DFT results

crystal & space group & functional & result \\
\hline
tetragonal intermetallic ScTiNi2 & P4/mmm, no. 123 & r2SCAN+rVV10 & calculated electronic band gap 0.0 eV \\
Na2ScInI4Br2 & P-1 & DFT (PBEsol) & volume 36 Å³/atom \\